DFT results

Q: What does r2SCAN on r2SCAN+rVV10 geometries give for a surface N atom (bonded to 3 Al, and to Al of the adsorbate; 1.7 Å below the adsorbate-free surface's top heavy atom) beside the adsorbed product of the step N-AlMe2* + NH3 → N-AlMe(NH2)* + CH4 (earlier: AlMe3 monomer binds at N-H and loses Me as CH4) on AlN(10-10) with coadsorbed NH2 and H, one on each first-layer Al and N atom, respectively (coverage 1.08 × 10¹⁴ cm⁻²) (remark: the product may have lower forms)?
A: The Q_Bader of N (ground state) is -2.41 e and the Bader charge of N with the core hole (hole charge included) is -1.77 e.

Task: estimate the r2SCAN on r2SCAN+rVV10 geometries result for an N atom (in CH5InN; bonded to 2 H and In; accepting 2 H bonds from N) of the adsorbed product of the step N-InMe2* + NH3 → N-InMe(NH2)* + CH4 (earlier: InMe3 binds at N-H and loses Me as CH4) on β-Si3N4(0001) slab terminated by 6.0 NH2 and 6.0 NH per square nanometer of surface (coverage 0.67 × 10¹⁴ cm⁻²) (remark: the product may have lower forms).
Answer: Q_Bader of N (ground state) -1.32 e, Bader charge of N with the core hole (hole charge included) -1.20 e and Bader electrons gained by the adsorbate upon core-hole creation (overestimates the charge transfer) 0.22

Q: What does r2SCAN on r2SCAN+rVV10 geometries give for an N atom (bonded to H and 2 Si; donating an H bond to O) of intact adsorbed SiMe3(NHSiMe3) on (2×2) phase of fcc-site O on Ir(111) at 1/4 ML coverage (coverage 0.98 × 10¹⁴ cm⁻²)?
A: The Q_Bader of N (ground state) is -1.96 e, the Bader charge of N with the core hole (hole charge included) is -1.57 e and the Bader electrons gained by the adsorbate upon core-hole creation (overestimates the charge transfer) is 0.31.

Task: estimate the r2SCAN on r2SCAN+rVV10 geometries result for an N atom (in C12H34N4Zr; bonded to 2 C and Zr; one of 2 alike) of reacted Zr(NEtMe)4 (turned into C12H34N4Zr (with H2 from the slab, on O)) on am-SiO2 with a surface OH concentration of 4.1 per nm² (coverage 0.69 × 10¹⁴ cm⁻²) (remark: one small patch, and a learned potential made the glass; the surface is metastable, as it has a lower form; other products may be lower).
Answer: Q_Bader of N (ground state) -1.29 e, Bader charge of N with the core hole (hole charge included) -1.21 e, Bader electrons gained by the adsorbate upon core-hole creation (overestimates the charge transfer) 0.11 and peak-to-peak variation of the initial-state nitrogen 1s shift among like atoms 0.05 eV

Q: What does r²SCAN give for phosphorus substituting for nitrogen paired with phosphorus substituting for nitrogen (P_N–P_N) in GaN (charge state +2)?
A: The Bader charge on a single N atom at 3.7 Å from the defect centre is -1.60 e and the mean Bader charge on 2 N atoms at 4.7 Å from the defect centre is -1.58 e.

Q: What does r2SCAN on r2SCAN+rVV10 geometries give for an N atom (bonded to 2 C and Al) of intact adsorbed Al(NMe2)3 on RuAl(110) (clean surface) (coverage 1.00 × 10¹⁴ cm⁻²)?
A: The Q_Bader of N (ground state) is -1.47 e, the Bader charge of N with the core hole (hole charge included) is -1.30 e and the Bader electrons gained by the adsorbate upon core-hole creation (overestimates the charge transfer) is 0.76.

Task: estimate the r2SCAN on r2SCAN+rVV10 geometries result for an N atom (in C6H18HfN3; bonded to 2 C and Hf) of the adsorbed product of the step Hf(NMe2)4 → Hf(NMe2)3* + NMe2* on uncovered (110) face of molybdenum (coverage 0.89 × 10¹⁴ cm⁻²) (remark: the product may have lower forms; the hole is probably overscreened in this small cell; a charge-transfer final state, so the main line may lie higher).
Answer: Bader charge of N with the core hole (hole charge included) -1.19 e and Bader electrons gained by the adsorbate upon core-hole creation (overestimates the charge transfer) 0.78

Q: What does r2SCAN on r2SCAN+rVV10 geometries give for an N atom (in C5H9N2, which has no bond to the surface; bonded to 3 C; one of 2 alike) of reacted 1,3-dimethylimidazol-2-ylidene (turned into C5H9N2 (with H from the slab, with no bond to the surface)) on TiN(111), with a full layer of O in the places of the next N, and H on one O in three (coverage 1.08 per nm²) (remark: an idealized termination; other products may be lower)?
A: The Q_Bader of N (ground state) is -1.32 e.

Task: estimate the r²SCAN result for an interstitial nitrogen atom paired with an interstitial nitrogen atom (N_i–N_i) in 4H-SiC (4H polytype, charge 0, on the C site with 4 Si at 1.89 Å, atom: N with 1 C at 1.43 Å and 2 Si at 1.65 to 1.70 Å, part of the defect).
Answer: QTAIM atomic charge of N in the ground state -1.97 e

Q: What does r2SCAN on r2SCAN+rVV10 geometries give for an N atom (bonded to 2 C and Si, and to Al of the surface) of intact adsorbed SiH2(NMe2)2 on NiAl(110) (clean surface) (coverage 1.08 × 10¹⁴ cm⁻²)?
A: The Q_Bader of N (ground state) is -1.62 e, the Bader charge of N with the core hole (hole charge included) is -1.38 e and the Bader electrons gained by the adsorbate upon core-hole creation (overestimates the charge transfer) is 0.59.

Q: What does r2SCAN on r2SCAN+rVV10 geometries give for an N atom (in C2H6N; bonded to 2 C, and to Ti of the surface) of reacted Ta(NMe2)5 (split into C8H24N4Ta (on Si and Ti) and C2H6N (on Ti)) on TiSi2(001) (Strukturbericht C54, clean surface) (coverage 0.64 × 10¹⁴ cm⁻²) (remark: the thin slab distorts; the surface is metastable, as it has a lower form; other products may be lower)?
A: The Q_Bader of N (ground state) is -1.22 e, the Bader charge of N with the core hole (hole charge included) is -1.20 e and the Bader electrons gained by the adsorbate upon core-hole creation (overestimates the charge transfer) is 0.58.

Q: What does r2SCAN on r2SCAN+rVV10 geometries give for an N atom (bonded to N, and to Ru of the surface) of intact adsorbed N2O on (2×2)-O/Ru(0001) (0.25 ML, hcp hollow) (coverage 0.99 × 10¹⁴ cm⁻²) (remark: at best metastable, as a reacted form is lower)?
A: The Q_Bader of N (ground state) is 0.14 e, the Bader charge of N with the core hole (hole charge included) is -0.53 e and the Bader electrons gained by the adsorbate upon core-hole creation (overestimates the charge transfer) is 0.80.